Computed values

With DFT-r2SCAN, we obtain for LiMgBN2 (I-4m2) a density of 1.85 g cm⁻³, an energy above the convex hull of competing phases of -17 meV per atom and an E<sub>coh</sub> of 4.89 eV per atom. In experiments on LiMgBN2 (tetragonal), the density is 1.81 g/cm³ (X-ray density). With DFT-PBE, we obtain for Ta<sub>4</sub>VB<sub>4</sub> (C2/m) a density of 12.96 g cm⁻³, an energy above the convex hull of competing phases of 59 meV per atom, an E<sub>coh</sub> of 7.72 eV per atom and a D(E<sub>F</sub>) of 0.27 per eV per atom. With DFT-PBE, we obtain for Hf<sub>3</sub>W<sub>2</sub>Co<sub>3</sub>B (P6<sub>3</sub>/mcm) a density of 13.55 g cm⁻³, an energy above the convex hull of competing phases of 170 meV per atom, an E<sub>coh</sub> of 6.61 eV per atom and a D(E<sub>F</sub>) of 0.84 per eV per atom. With r2SCAN+rVV10, we obtain for VMnP8 (C2) a density of 3.87 g cm⁻³, an E<sub>coh</sub> of 4.04 eV per atom and a D(E<sub>F</sub>) of 0.248 per eV per atom.